| compound | symmetry | system | theory | remark | lowest principal value of the elastic dipole (positive if it expands the crystal) (charge -1, Fermi level at the valence band top) [eV] | middle principal value of the elastic dipole (positive if it expands the crystal) (charge -1, Fermi level at the valence band top) [eV] | highest principal value of the elastic dipole (positive if it expands the crystal) (charge -1, Fermi level at the valence band top) [eV] |
|---|---|---|---|---|---|---|---|
| diamond cubic silicon | No. 227 | Au–Fe complex (Au_Si–Fe_i), energetically preferred configuration in each charge state | DFT (r2SCAN) | the spin is unsure | 2.0 | 4.3 | 5.4 |